Computed values

formula; space group; functional; average electron effective mass [m₀]
LiBaCrF6; P21/c, No. 14; r2SCAN+U; 30.00
C13H6CrO5; P-1, No. 2; r2SCAN+rVV10; 5.60